At the DFT-HSE06 level, a complex of a magnesium-on-indium substitution and an oxygen vacancy defect in bixbyite In2O3 in Ia-3 (at the In site with 6 O neighbors (average distance 2.19 Å), spin moment 1 μB in the +2 charge state and 0 μB in the +1 charge state, with the +1 charge state in a metastable structure) shows a generalised configuration coordinate offset ΔQ between the +2 and +1 charge states of 2.80 amu^½ Å and a maximum displacement of any atom between the q = +2 and q = +1 geometries of 0.32 Å.

According to HSE06 on r2SCAN+rVV10 geometries, a t-Hf0.5Zr0.5O2 (101) slab in vacuum (P42/nmc, 3 cation layers) (3.6 x 3.6 x 5.2 Å reference cell for hkl, interleaved Hf and Zr planes, top and bottom surfaces each with 4 H2O adsorbed per 45 Å² cell) (remark: the same calculation in r2SCAN+rVV10 missed its lab check; the bare film is only metastable; it may have no barrier to the lower form; only metastable) has an average adsorption energy E_ads per H2O molecule, referenced to the clean slab (negative if favourable) of -0.958 eV.

At the DFT-HSE06 level, a gold interstitial in hexagonal GeO2 (remark: a lower state may be missing; spin-orbit coupling matters here, and is left out; less sure for a partly filled d or f shell; the host's gap may be too narrow; this method missed its lab check) shows a transition level ε(2+/+) measured from the VBM of 1.31 eV, a transition level ε(2+/+) measured down from the CBM of 4.27 eV, a transition level ε(+/-) measured from the VBM of 4.55 eV and a transition level ε(+/-) measured down from the CBM of 1.04 eV.

At the PBEsol on HSE06 geometries level, a Si dangling bond (backed by two Si and one O) with added NH2 (charge 0; 0.4 Å into the amorphous HfO2 from the interface; nearest its centre are N at 0.3 Å, H at 1.0 Å and H at 1.1 Å) in a stack of HfO2 on Si(001) (remark: atoms' shifts narrowly missed their lab check; one small model of the interface) shows a defect-induced O 1s BE shift without final-state effects (one atom 3.2 Å from the defect center, higher signed value of the 2 site types there) of 0.02 eV, a defect-induced O 1s BE shift without final-state effects (mean of 2 atoms 3.4 Å from the defect center) of 0.01 eV, an initial-state Hf 4f BE with the defect minus that without it, for one atom 3.4 Å from the defect center of 0.04 eV, an initial-state O 1s BE with the defect minus that without it, for one atom 3.5 Å from the defect center of 0.01 eV, an initial-state Hf 4f BE with the defect minus that without it, for one atom 3.6 Å from the defect center of 0.10 eV and an initial-state O 1s BE with the defect minus that without it, for one atom 3.7 Å from the defect center of 0.02 eV.

According to r2SCAN+rVV10//rev-vdW-DF2, the reaction Al(EtCp)* → Al* + (EtCp)* on Al/Ru-terminated RuAl(110) (remark: this method puts whole depositions too far uphill; the slab's lower magnetic state isn't used) has a reaction energy relative to isolated adsorbed species, without coadsorbate interactions of -0.30 eV.

At the DFT-HSE06 level, a near-interface O vacancy with N incorporated in an amorphous Al2O3/bixbyite In2O3(001) stack (in bixbyite In2O3, 2.4 Å from interface 1) (remark: one site in one model; a metastable level; the defect moves or rebonds away from this site; includes a wider rearrangement of the stack; this method missed its lab check) shows an ε(+3/+2) relative to the valence band maximum of bixbyite In2O3 of 2.07 eV.

At the r2SCAN+rVV10 level, P42/nmc-phase Hf0.75Zr0.25O2 whose cation sites are 3.12% Ca and whose O sites are 1.56% vacant, the vacancies compensating the dopant (fully relaxed, single Hf23Zr8CaO63 SQS) shows an effective coordination of O atoms of 3.3 and a mean bond length of oxygen atoms of 2.143 Å.

At the rev-vdW-DF2 level, Zr(CH3)I3(ads) → ZrI3(ads) + CH3(ads) on Al-terminated ZrAl3-type ZrAl3(110) (remark: this method puts whole depositions too far uphill) shows a reaction energy relative to isolated adsorbed species, without coadsorbate interactions of 0.31 eV.

At the DFT-r2SCAN level, a Ga atom (neighbours O at 1.85, 1.86 and 1.88 Å; nearest metal Ga at 3.09 Å; 1.72 Å from the defect) with the most spin in its sphere at an O vacancy with one H 2.2 Å away (charge 0; as H on metal; the missing O was bonded to 2 In and 1 Ga; the metals nearest to the vacant site are Ga at 1.7 Å, In at 2.0 Å, In at 2.4 Å, Ga at 3.4 Å and Zn at 3.5 Å) in a-In–Ga–Zn–O with cation ratio In:Ga:Zn = 3:1:2 (remark: a learned potential made the glass; this form is never the stable one in HSE06) shows a s-orbital spin population in the atom's PAW sphere of 0.117 electrons, a p-electron spin moment of the atom within its PAW sphere of 0.112 electrons and a local d spin magnetization in the PAW sphere of 0.004 electrons.

At the r2SCAN ΔSCF on r2SCAN+rVV10 geometries level, a C atom (bonded to O and Co; one of 2 alike) of intact adsorbed CoCp(CO)2 on clean Ge(100)-p(2×2) with buckled dimers (θ = 0.78 nm⁻²) (remark: its lab check passed, but had no case like this; less sure, as electrons probably drifted into a level that the hole pulls down) shows an EB(C 1s) (adsorbate-free surface E_vac = 0, calibrated to one experimental line) of 292.44 eV.

At the PBEsol + non-self-consistent spin-orbit coupling on rescaled r2SCAN geometries level, an unsupported (001) film with a thickness of 2.14 nm, made of tetragonal intermetallic Ru2Al3 in I4/mmm (15-atomic-layer slab, both surfaces Al-terminated, unrelaxed spacing of 1.26 Å to the subsurface Ru layer, T = 300 K, transport along [010]) (remark: not checked against measurements) shows a ballistic-limit G/W of 13.4 G₀/nm, a Sharvin conductance per unit area of 0.487 ×10¹⁵ S/m², a ballistic conductance per area normalized to the bulk value of 0.992 and an electrical conductivity normalized to the bulk value for the same constant relaxation time of 1.06.

At the DFT-PBEsol level, polar orthorhombic (Pca21) HfO2 with La on 6.25% of the cation sites and compensating vacancies on 1.56% of the O sites (clamped to the polar phase's (001) plane at -3% biaxial strain, in its own lowest orientation, one quasi-random Hf30La2O63 cell) (remark: not checked against measurements) shows a short lattice constant of the pseudocubic cell of 4.892 Å, an intermediate edge length of the pseudocubic cell of 5.101 Å and a longest pseudocubic lattice parameter of 5.319 Å.